{"compound": "FeRhZr2", "space_group": "Fm-3m", "method": "r²SCAN + SOC", "μ₀M_spin [T]": 0.18}
{"compound": "VMnRu4Si2", "space_group": "R-3m", "method": "r²SCAN + SOC", "μ₀M_spin [T]": 0.44}
{"compound": "CrVZn4", "space_group": "F-43m", "method": "r²SCAN + SOC", "μ₀M_spin [T]": 0.11}
{"compound": "NbNi5", "space_group": "F-43m", "method": "r²SCAN + SOC", "μ₀M_spin [T]": 0.13}
{"compound": "Fe4NbTi", "space_group": "F-43m", "method": "r²SCAN + SOC", "μ₀M_spin [T]": 1.05}
{"compound": "VCr", "space_group": "Pm-3m", "method": "r²SCAN + SOC", "μ₀M_spin [T]": 0.32}
{"compound": "Heusler Co2MnSb", "space_group": "Fm-3m", "method": "r²SCAN + SOC", "μ₀M_spin [T]": 1.31}
{"compound": "Nb3Ti", "space_group": "Fm-3m", "method": "r²SCAN + SOC", "μ₀M_spin [T]": 0.26}
{"compound": "CrGa2Rh", "space_group": "Fm-3m", "method": "r²SCAN + SOC", "μ₀M_spin [T]": 0.71}
{"compound": "Co2InV", "space_group": "P4/mmm", "method": "r²SCAN + SOC", "μ₀M_spin [T]": 0.06}
{"compound": "Cr4InMnSe8", "space_group": "F-43m", "method": "r²SCAN + SOC", "μ₀M_spin [T]": 0.66}
{"compound": "Co4RuSc", "space_group": "F-43m", "method": "r²SCAN + SOC", "μ₀M_spin [T]": 1.23}
{"compound": "MnSe8V4", "space_group": "F-43m", "method": "r²SCAN + SOC", "μ₀M_spin [T]": 0.46}
{"compound": "AlCo2Y2", "space_group": "Immm", "method": "r²SCAN + SOC", "μ₀M_spin [T]": 0.28}
{"compound": "GaMn2W", "space_group": "Fm-3m", "method": "r²SCAN + SOC", "μ₀M_spin [T]": 1.09}
{"compound": "Al2Fe3Mn", "space_group": "Cmmm", "method": "r²SCAN + SOC", "μ₀M_spin [T]": 1.58}